Computed values

crystal & symmetry & system & functional & remark & result \\
\hline
Ge(100)-(2×1), with one Br on each dimer atom & - & etch step (*Ge)2(*GeBr)GeBr + Br(g) → Ge-Br-Ge, with the radical bridging the two atoms whose bond has parted (Br• breaking the Ge-Ge dimer bond), 1.28 nm² cell & r²SCAN+rVV10 & the saddle may be that of another motion; without the halogen atom's spin-orbit coupling & zero-point vibrational energy correction to the TS energy, with separated reactants as the zero of energy 0.01 eV \\
sinoite (disilicon dinitride oxide) & - & phosphorus at the silicon position adjacent to phosphorus at the silicon position, charge 0, C1 symmetry, local vibrational mode: the 2nd highest of 2, mostly of atoms other than the defect's P, in a phonon gap & RPBE at r²SCAN's lattice & its lab check passed, but had no case like this & harmonic wavenumber 851 1/cm \\
β-Si3N4(0001) (NH2: 6.0 nm⁻², NH: 6.0 nm⁻²) & - & band of the twist of CH2 bonded to C and N (mixed with the rock of CH3 bonded to C; the lower in wavenumber of 2 such; one mode per cell) at the reacting site before the step N-Hf(NH2)(NEtMe)2* + NH3 → N-Hf(NH2)2(NEtMe)* + HNEtMe (earlier: Hf(NEtMe)4 binds at N-H and loses NEtMe as HNEtMe, then NH3 replaces the grafted group's NEtMe with NH2, releasing HNEtMe), supercell cross-section 1.5 nm² & r²SCAN+rVV10 & - & proportion of the band due to the named motion 75 % \\
interstitial Ni in a-C:H (36 at.% H) & - & in charge state 0, mean value across supercells & r²SCAN+rVV10 on r²SCAN geometries & not checked against measurements; the glass is a bond-switching model; an electronic state is unsure; a lower path may be missing & E_m (10 Å, from lowest-energy site) 2.57 eV \\
0.25 ML O(hcp)/Ru(0001)-(2×2) & - & surface Ru atom (bonded to H and 9 Ru, and to Si of the adsorbate; 1.2 Å below the adsorbate-free surface's top heavy atom) beside intact adsorbed SiH2(NEt2)2, adsorption density 0.57 nm⁻² & r²SCAN+rVV10 & partly dissociated, with a bond stretched by over 18%; at best metastable, as a reacted form is lower; a bond of the surface opens & Ru-H bond distance 1.67 Å; shortest Ru-Ru bond distance 2.59 Å; length of the longest ruthenium–ruthenium bond 2.76 Å; distance from surface Ru to the bonded Si atom of the adsorbate 2.31 Å \\
amorphous ternary oxide containing indium and gallium in a mole ratio of 3 to 1 & - & O atom (bonded to 3 In and 1 Ga; 2.37 Å from the defect) at interstitial H (charge +1; as a hydroxyl; nearest metals In at 2.4 Å, In at 2.6 Å, Ga at 2.8 Å, In at 2.8 Å and In at 3.0 Å) & LAK on r²SCAN geometries & such values missed their lab check; a learned potential made the glass; includes a lasting rearrangement of the glass & ¹⁷O NMR quadrupolar coupling parameter C_Q 2.89 MHz \\
θ-alumina & C2/m & magnesium at the aluminum position adjacent to hafnium at the aluminum position, energetically preferred configuration in each charge state & HSE06 & the supercell may bias an open shell's anisotropy; its two charges lie on unlike sites or axes; not checked against measurements & thermodynamic transition level ε(0/-1) relative to the valence band maximum at a hydrostatic volumetric strain of -1.5% 6.180 eV; thermodynamic transition level ε(0/-1) relative to the valence band maximum at a hydrostatic volumetric strain of +1.5% 6.132 eV; thermodynamic transition level ε(0/-1) relative to the valence band maximum under -2% biaxial strain in the (001) plane 6.356 eV; thermodynamic transition level ε(0/-1) relative to the valence band maximum under +2% biaxial strain in the (001) plane 5.963 eV; defect level E(0/-1) − E_v, uniaxially stressed along [100] to -1% strain 6.180 eV; defect level E(0/-1) − E_v, uniaxially stressed along [100] to +1% strain 6.134 eV \\
W(CO)6 on a suspended single layer of WS2 & - & adsorbed without dissociation, 0.72/nm² & HSE06-D3//r²SCAN+rVV10 & not checked against measurements & adsorption energy (negative if bound) -0.63 eV \\